Compound & Symmetry & System & Theory & Remark & out-of-plane expansion at the sheet [Å] \\
\hline
Al & Fm-3m & brittle cleavage on a (111) plane containing an interstitial hydrogen layer, H coverage 1.61 atoms nm⁻² or 1 per 9 primitive 1×1 cells of the plane, no net cell charge, cut through a 2.30 Å interlayer gap, H embedded in the bulk before separation & DFT (r2SCAN) & estimated from the stress that remains & 0.06 \\